DFT results

ligand-exchange pathway from MoF₆ + SiCl₄ to MoClF₅ + SiCl₃F in the gas phase | r2SCAN-D4//ωB97X-D3(BJ) (remark: not checked against measurements) | molar reaction enthalpy ΔrH at T = 298 K -25.2 kJ/mol
ligand-exchange pathway from IrCl(CO)₃ + AlH₃ to IrH(CO)₃ + AlH₂Cl in the gas phase | CCSD(T)//ωB97X-D3(BJ) (remark: not checked against measurements) | molar reaction enthalpy ΔrH at T = 298 K -92.3 kJ/mol
gas-phase reaction CH3CH(CH3)NCCH2 → CH3CHCH2 + CH2CNH | PBE0-D3(BJ) (remark: not checked against measurements) | enthalpy change for the reaction at 298 K 93.7 kJ/mol | ΔS_rxn (298 K, 1 bar) 171 J/(mol K)
gas-phase reaction Bi(OtBu)3 + NH3 → Bi(NH2)(OtBu)2 + tBuOH | ωB97M-V//PBE0-D3(BJ) (remark: not checked against measurements) | ΔH(298 K) of reaction 36.3 kJ/mol | ΔG_rxn at 298 K and 1 bar 24 kJ/mol | ΔG_rxn at 500 K and 1 bar 13 kJ/mol | ΔG_rxn at 700 K and 1 bar 1 kJ/mol